First-principles data

* CoCuNiSn2 (No. 156), (11-20) plane strained biaxially by -2%: r²SCAN electronic density of states near the Fermi level (within about 0.2 eV) 0.534 states/eV per atom, ΔE vs. the undeformed cell 9.927 meV per atom, half-trace of the in-plane stress tensor (compression negative) -5.326 GPa
* Hf3S (No. 167): rev-vdW-DF2 electronic density of states near the Fermi level (within about 0.2 eV) 0.676 states/eV per atom